First-principles data

With HSE06, we obtain for the point defect In_Nb in Ba₂InNbO₆ (Fm3̄m, #225) (remark: further charges may be stable) a transition level above valence band (0/-2) of 0.83 eV and a transition level below conduction band (0/-2) of 4.29 eV.